First-principles data

Formula	Symmetry	Case	Theory	Result
cesium plutonyl chloride (Cs2PuO2Cl4)	C2/m, no. 12	-	r²SCAN+rVV10	bulk over shear modulus 2.41; longitudinal sound speed 2.50 km/s; transverse sound speed 1.29 km/s; mean sound speed 1.45 km/s; Debye temperature 141 K; minimum lattice thermal conductivity 0.31 W/(m K)
As2CuGd2O2Zn	P-4m2, no. 115	-	DFT-r2SCAN	states at the Fermi level per eV per atom of its element (Gd 5d) 0.044; states at the Fermi level per eV per atom of its element (Gd 4f) 0.010; states at the Fermi level per eV per atom of its element (Cu 3d) 0.23; states at the Fermi level per eV per atom of its element (Zn 3d) 0.018; states at the Fermi level per eV per atom of its element (As 4s) 0.009; states at the Fermi level per eV per atom of its element (As 4p) 0.45
Ba2AsF7	C2/c	-	DFT-r2SCAN	gap slope with pressure 113 meV/GPa; calculated gap slope with log volume -2.03 eV; calculated least direct gap slope with log volume -1.76 eV; hydrostatic bulk modulus 17.9 GPa
Fr3(NH3)4F3	I-43d	-	DFT-r2SCAN	field gradient Vzz (Fr) -0.73 ×10²¹ V/m²; field gradient's asymmetry (Fr) 0.00; field gradient Vzz (N) -7.08 ×10²¹ V/m²; field gradient's asymmetry (N) 0.00; quadrupole coupling size (N) 3.50 MHz; highest NQR line (N) 2.62 MHz
MgO10P2Sb2	P1, no. 1	-	DFT-r2SCAN	energy above hull 125 meV/atom; cohesive energy 4.85 eV/atom; density 3.88 g/cm³; formation energy with spin-orbit coupling -2.049 eV/atom
Pt6RhTa2	C2/m, no. 12	-	DFT-r2SCAN	energy of formation -0.7 eV per atom
CGeHf3	Cmcm, no. 63	-	DFT-r2SCAN	mean Bader charge (Hf) 1.39 e; mean Bader charge (Ge) -1.87 e; mean Bader charge (C) -2.29 e
Na5O4Pu	C2/m, no. 12	-	DFT-r2SCAN	hole mass (along b) 0.91 m_e; hole mass (at 8° from c) 1.4 m_e; hole mass (at 8° from the normal to the bc plane) 5.2 m_e
BaNi2SbSn	P4/nmm, no. 129	119Sn Mössbauer spectrum	DFT-r2SCAN	isomer shift against CaSnO3 or SnO2 (Sn) 1.87 mm/s; quadrupole splitting (Sn) 1.19 mm/s; field gradient Vzz (Sn) -14.4 ×10²¹ V/m²; field gradient's asymmetry (Sn) 0.00
Al2Br8Zn	C2/m, no. 12	-	r²SCAN+rVV10	mean Bader basin volume (Zn) 11.6 Å³; mean Bader basin volume (Al) 5.3 Å³; mean Bader basin volume (Br) 38.3 Å³
WZn7	Fm-3m, no. 225	-	DFT-r2SCAN	energy of formation 0.1 eV per atom
La8PdAg2	C2/m	-	DFT-r2SCAN	colour CIELAB (L*) 85; colour CIELAB (a*) -2; colour CIELAB (b*) 7; colour CIELAB (C*) 7
Cu2P2Sn	P-3m1, no. 164	-	DFT-r2SCAN	elastic constant (C11) 125 GPa; elastic constant (C12) 86.3 GPa; elastic constant (C13) 57.3 GPa; elastic constant (C33) 171 GPa; elastic constant (C44) 55.6 GPa; elastic constant (C14) 5.1 GPa
Te4V3	P6_3/m, no. 176	-	r²SCAN+rVV10	shear modulus 27.7 GPa; Young's modulus 66.9 GPa; Poisson ratio 0.21; density 6.05 g/cm³; hydrostatic bulk modulus 38.2 GPa; universal anisotropy index 0.47
Ag2Yb3	P4/mbm, no. 127	-	DFT-r2SCAN	permittivity at 633 nm (ε1) -11; permittivity at 633 nm (ε2) 14
BaCaSb	P4/nmm, no. 129	-	DFT-HSE06	sizes of the largest moments within atomic spheres (Ca) 0.18 μB; sizes of the largest moments within atomic spheres (Ba) 0.16 μB